First-principles data

GGA-PBEsol predicts that Ru₃RhCo₆ (P3m1) (+4.5% strain applied along the [1-100] axis) has a unit-cell edge length a of 2.672 Å, a unit-cell parameter c of 19.90 Å, a mass per unit volume of 10.56 g/cm³, a mean distance to the closest neighbouring atom of 2.468 Å, a minimum first-shell distance around Rh of 2.560 Å and a longest Rh–X distance (X = first-shell neighbor) of 2.672 Å.
HSE06+D3 gives LiO2Br (P42/ncm) (-1.2% biaxial strain in the (001) plane) a unit-cell edge length a of 4.780 Å, a unit-cell parameter c of 9.975 Å, a mass per unit volume of 3.464 g/cm³, a mean distance to the closest neighbouring atom of 1.789 Å, a minimum first-shell distance around Li of 1.967 Å and a longest Li–X distance (X = first-shell neighbor) of 1.967 Å.